Simulation summary

| compound | space group | theory | energy relative to the composition-weighted average of Cs3AuC4N4 and Rb3AuC4N4 in their R3c forms [meV per atom] |
|---|---|---|---|
| Cs2RbAuC4N4 | Cc | HISS+SOC | 1.943 |